1. tetragonal BaRu2GeAs (I4mm): r2SCAN meta-GGA volume 21.2 Å³ per atom